According to DFT-PBE, a (100) slab of PtRu2GaAl2 (space group Cmmm, orthorhombic) (8.5 Å film) has a N(E_F) of 0.547 states/eV per atom.
At the DFT-PBEsol level, Mg3ZnS2Se2 (space group Fmm2) shows an average distance between Mg and its 4 nearest neighbours of 2.505 Å.
At the DFT-PBEsol level, Y2TaNbO8 (space group C2) shows a mean atomic volume of 12 Å^3/atom.
According to PW91, the (100) surface of HfO2 (space group P42/nmc) (9.0 Å film) (remark: doubtful: it includes the strain energy of another functional's geometry) has a surface formation energy of 1.6 J m⁻².
According to DFT-PBE, S substituting for N (site 1 of 2) in YSc2N3 (space group C2/m) (1 in 15) has an a of 5.773 Å, a b of 9.952 Å, a length of lattice vector c of 3.319 Å, an average distance from the dopant site to its 6 nearest neighbors of 2.514 Å and a change in cell volume per atom of 3.048 %.
According to DFT-PBE, the (100) surface of SiGe (space group Pnma) (19.6 Å film, hydrogen-capped) has an IP of 4.3 eV.
At the TPSS level, Pb(Al) (site 3 of 4) in kyanite (Al2SiO5) (1 in 8) (remark: doubtful: the moment doesn't fit the electron count, so bands are partly filled on this k-mesh) shows a net spin magnetic moment per cell of 0.500 μB and a largest local spin magnetic moment μ_spin of 0.159 μB.
According to HSE06@PBE, a (110) slab of lithium antimonide (Li3Sb) (space group Fm-3m, cubic) (4.6 Å film) has an IP of 3.7 eV. Experimentally, Li3Sb (α, Na3As type, P63/mmc) has an ionisation energy of 3.9 eV (photoemissive threshold).